tetragonal ThSbTe in P4/nmm, No. 129 was studied in DFT (PBEsol), where its ΔEf equals -1.07 eV/atom.
trigonal NaAgF2 in P3m1, No. 156 was studied in vdW-DF2, where its ΔEf equals -2.25 eV/atom.
orthorhombic ZrHfSiGe in Pmm2, No. 25 was studied in DFT (r2SCAN), where its ΔEf equals -0.53 eV/atom.
La2ScRuO6 in P4/mmm was studied in DFT (PBEsol), where its ΔEf equals -2.79 eV/atom.